Computed values

MnCr2Se4 [C2/m]; DFT (r2SCAN); dω_max/dP 3.1 cm-1/GPa; mode Grüneisen parameter γ of the highest optical phonon 0.68; min. Grüneisen γ (modes ≥ 50 cm-1) 0.3; B0 61 GPa
orthorhombic In₂S₂Se₂Sr [Cccm]; r2SCAN and r2SCAN+rVV10; high-frequency dielectric constant 5.66; ionic dielectric constant 4.52; refractive index n 2.38; optical anisotropy Δn 0.371; sub-bandgap reflectance 0.167; αel 27.8 Å³ per formula unit
triclinic CaLaMnO₆Sn [P1]; r2SCAN+U (remark: without LO-TO splitting); top zone-centre optical mode 695 1/cm
monoclinic Ca₂Ni₃O₈ [C2/m], holes; r2SCAN+U with spin–orbit coupling (remark: The undoped crystal's own electrons and holes change the coefficient by 10 μV/K or more up to 10¹⁹ per cm³ at 900 K, and the second set's often at heavier doping and lower temperature too. Those values hang on the gap, and on giving electrons and holes the same relaxation time. HSE06 gives these bands a gap of 2.47 eV); Seebeck coefficient S at T = 600 K and doping concentration 1e+18 cm⁻³ 750 μV K⁻¹; Seebeck coefficient S at T = 600 K and doping concentration 1e+19 cm⁻³ 553 μV K⁻¹; Seebeck coefficient S at T = 600 K and doping concentration 1e+20 cm⁻³ 354 μV K⁻¹; Seebeck coefficient S at T = 600 K and doping concentration 1e+21 cm⁻³ 159 μV K⁻¹
monoclinic Ca₂FeMgO₁₂Si₄ [C2]; hybrid DFT (HSE06); high-frequency dielectric constant 2.89; refractive index n 1.70; optical anisotropy Δn 0.031; sub-bandgap reflectance 0.067; αel 20.6 Å³ per formula unit
hexagonal AsBaGaO [P6₃mc], conduction electrons; HSE06 with spin–orbit coupling; Seebeck coefficient S at T = 900 K and doping concentration 1e+18 cm⁻³ -496 μV K⁻¹; Seebeck coefficient S at T = 900 K and doping concentration 1e+19 cm⁻³ -298 μV K⁻¹; Seebeck coefficient S at T = 900 K and doping concentration 1e+20 cm⁻³ -111 μV K⁻¹
hexagonal BLa₃O₉W [P6₃]; DFT (r2SCAN); vibrational free energy at 50 K 72 meV atom⁻¹; vibrational free energy at 100 K 70 meV atom⁻¹; vibrational free energy at 200 K 59 meV atom⁻¹; vibrational free energy at 298 K 41 meV atom⁻¹; vibrational free energy at 600 K -49 meV atom⁻¹; vibrational free energy at 1000 K -222 meV atom⁻¹
tetragonal Ba₄OP₂ [I4/mmm]; r2SCAN+rVV10 (remark: has imaginary modes; without LO-TO splitting); top zone-centre optical mode 272 1/cm
tetragonal Ag₃BiSe₄ [I4̄2m]; DFT (r2SCAN); λep 0.55; share of the total EPC constant due to the three lowest-frequency phonon branches 28 %; superconducting critical temperature Tc 0.59 K; anisotropic superconducting transition temperature 0.69 K; superconducting transition temperature from the McMillan formula 0.73 K; Allen–Dynes Tc 0.75 K
rhombohedral C₃N₆Y₂ [R3̄c]; DFT (r2SCAN); highest polar longitudinal optical phonon frequency 2253 1/cm
C₂SiTi₃ MAX phase, at 600 K; DFT (r2SCAN) (remark: metallic, and in good metals electrons carry most of the heat; by r2SCAN, their part is 39 W/(m K) at 300 K; the lattice part leaves out scattering by electrons, so may be too high); κph 8.9 W m⁻¹ K⁻¹; isotopically pure lattice thermal conductivity 9.1 W m⁻¹ K⁻¹; κL at 100 nm grain size 6.2 W m⁻¹ K⁻¹; lattice component of thermal diffusivity 2.8 mm²/s; volumetric specific heat at constant volume 3.17 MJ/(m³ K); Cv-weighted anharmonic phonon linewidth as % of frequency 2.5
triclinic FeGaMn₂O₆ [P1]; r2SCAN+U; vibrational free energy at 50 K 67 meV atom⁻¹; vibrational free energy at 100 K 66 meV atom⁻¹; vibrational free energy at 200 K 59 meV atom⁻¹; vibrational free energy at 298 K 45 meV atom⁻¹; vibrational free energy at 600 K -34 meV atom⁻¹; vibrational free energy at 1000 K -195 meV atom⁻¹
Sr3CaS4 [P4/mmm]; r2SCAN+rVV10; Sr root mean square displacement (1D RMSD) at 298 K 0.088 Å; Ca root mean square displacement (1D RMSD) at 298 K 0.101 Å; S root mean square displacement (1D RMSD) at 298 K 0.092 Å
SnSeS [P63mc]; r2SCAN+rVV10; largest phonon frequency in the Brillouin zone 328 1/cm; first moment of the normalized phonon density of states 172 1/cm; Debye temperature from the mean phonon frequency 329 K; maximum phonon gap 8 1/cm; zero-point energy 31.9 meV atom⁻¹; isochoric specific heat capacity (298 K) 0.305 J g⁻¹ K⁻¹
monoclinic C₁₄H₆AgN₇O₃ [Cm]; r2SCAN with spin–orbit coupling; intrinsic Seebeck coefficient at 900 K with DOS scattering 704 μV K⁻¹
chantalite (Al₂CaH₄O₈Si); DFT (r2SCAN); isochoric specific heat capacity (298 K) 0.907 J g⁻¹ K⁻¹
monoclinic BaO₅Ti₂ [C2]; DFT (r2SCAN); high-frequency dielectric constant 4.89; ionic dielectric constant 29.1; refractive index n 2.21; optical anisotropy Δn 0.064; sub-bandgap reflectance 0.142; αel 13.8 Å³ per formula unit
1T-PtSe₂ [P3̄m1], holes; HSE06 with spin–orbit coupling; Seebeck coefficient S at T = 600 K and doping concentration 1e+18 cm⁻³ -107 μV K⁻¹; Seebeck coefficient S at T = 600 K and doping concentration 1e+19 cm⁻³ -81 μV K⁻¹; Seebeck coefficient S at T = 600 K and doping concentration 1e+20 cm⁻³ 96 μV K⁻¹
pseudobrookite O₅Sc₂Ti; DFT (r2SCAN); highest polar longitudinal optical phonon frequency 861 1/cm
monoclinic Cu₂O₅Y₂ [C2/m]; DFT (r2SCAN); largest phonon frequency in the Brillouin zone 695 1/cm; maximum longitudinal phonon frequency at the Gamma point 695 1/cm; first moment of the normalized phonon density of states 309 1/cm; Debye temperature from the mean phonon frequency 594 K; maximum phonon gap 7 1/cm; zero-point energy 57.5 meV atom⁻¹
monoclinic BiCuO₂ [P2₁/m]; r2SCAN with spin–orbit coupling (remark: The undoped crystal's own electrons and holes change the coefficient by 10 μV/K or more up to 10¹⁹ per cm³ at 900 K, and the second set's often at heavier doping and lower temperature too. Those values, of which some even have their sign reversed, hang on the gap, and on giving electrons and holes the same relaxation time. r2SCAN usually makes a gap too narrow. HSE06 gives these bands a gap of 1.75 eV); undoped thermopower at 600 K with ∇T along the direction of best electrical conduction -703 μV K⁻¹; undoped thermopower at 900 K with ∇T along the direction of best electrical conduction -501 μV K⁻¹; intrinsic Seebeck coefficient along the second most conductive axis at 600 K -257 μV K⁻¹; intrinsic Seebeck coefficient along the second most conductive axis at 900 K -205 μV K⁻¹; 600 K undoped thermopower along the axis of third-highest σ -523 μV K⁻¹; 900 K undoped thermopower along the axis of third-highest σ -385 μV K⁻¹
monoclinic AgAuTe [C2/m], holes; r2SCAN with spin–orbit coupling (remark: The undoped crystal's own electrons and holes change the coefficient by 10 μV/K or more up to 10²¹ per cm³ at 300 K, up to 10²¹ at 600 K and up to 10²¹ at 900 K, and the second set's often at heavier doping and lower temperature too. Those values hang on the overlap, and on giving electrons and holes the same relaxation time. r2SCAN can close a real gap. HSE06 gives these bands no gap); Seebeck coefficient S at T = 300 K and doping concentration 1e+18 cm⁻³ 8 μV K⁻¹; Seebeck coefficient S at T = 300 K and doping concentration 1e+19 cm⁻³ 8 μV K⁻¹; Seebeck coefficient S at T = 300 K and doping concentration 1e+20 cm⁻³ 9 μV K⁻¹; Seebeck coefficient S at T = 300 K and doping concentration 1e+21 cm⁻³ 15 μV K⁻¹
cubic K₂O₃Pb₂ [I2₁3]; HSE06 with spin–orbit coupling; intrinsic S at 900 K 273 μV K⁻¹
pentahydrite (MgSO₄·5H₂O), holes; r2SCAN with spin–orbit coupling (remark: The holes are so heavy that they may hop rather than move in bands, which the calculation assumes); Seebeck coefficient S at T = 300 K and doping concentration 1e+18 cm⁻³ 782 μV K⁻¹; Seebeck coefficient S at T = 300 K and doping concentration 1e+19 cm⁻³ 584 μV K⁻¹; Seebeck coefficient S at T = 300 K and doping concentration 1e+20 cm⁻³ 385 μV K⁻¹; Seebeck coefficient S at T = 300 K and doping concentration 1e+21 cm⁻³ 185 μV K⁻¹